Computed values

When the reaction SiMe3(NHSiMe3) → SiMe3* + NHSiMe3* (dissociative adsorption) on clean (100) surface of TiN (periodic surface cell, 1.16 nm²) is calculated with r²SCAN+rVV10 (remark: its electronic state is in doubt), the change in the pre-reaction adsorption energy on including ZPE is 0.00 eV and the ΔE_ZPE of the product state, referenced to the separated reactants is -0.02 eV.
We ran DFT-r2SCAN on N on S's site next to Nb on W's site in 2H-WS2 in P63/mmc (2H polytype, at the measured lattice, charge 0) and found that its average Bader charge of 2 S atoms 4.0 Å from the defect center is -0.69 e and its net atomic charge from Bader analysis for one W atom 4.1 Å from the center of the defect is 1.38 e.
We ran r²SCAN+rVV10 on the reaction Mg-O-H* + SiCl4 → Mg-O-SiCl3* + HCl (next cycle's ligand exchange; following O-H* + MgCp2 → O-Mg(C5H5)* + CpH and then O-Mg(C5H5)* + H2O → O-Mg(OH)* + CpH; the grafted Mg is bonded to two O and one OH of the surface) on α-cristobalite SiO2(101) with a single-silanol surface concentration of 4.9 × 10¹⁴ cm⁻² (slab area 1.63 nm² per cell) (remark: the starting surface has a lower form) and found that its E_HOMO − E_vac of the slab before the reaction step is -7.20 eV, its lowest unoccupied energy level of the starting slab with respect to vacuum is -1.58 eV, its vacuum-aligned highest occupied eigenvalue of the slab in the final state without any gas-phase product is -7.60 eV and its vacuum-referenced LUMO level of the slab after the step and desorption of any gaseous product is -1.76 eV.
When a C atom (in C6H18N3Si; bonded to 3 H and N; 4.7 Å above the adsorbate-free surface's top heavy atom; one of 5 alike) of reacted SiH(NMe2)3 (split into C6H18N3Si (on Pd) and H (on Pd)) on adsorbate-free Pd (111) facet (0.95 nm⁻² coverage) is calculated with r²SCAN+rVV10 (remark: other products may be lower), the C-H bond length (min) is 1.09 Å, the longest C–H bond length is 1.10 Å and the C-N bond distance is 1.45 Å.